crystal, space group, method, remark, calculated band gap [eV]
Ca₂NdRuO₆, "Pc, no. 7", HSE, 4f levels left out, 2.71
Ni₃FeS₄, "P4̄3m, no. 215", r²SCAN, -, 0.00
CsPO3, P21/c, HSE, -, 7.12
Zr₃N, "R3̄c, no. 167", r²SCAN, -, 0.00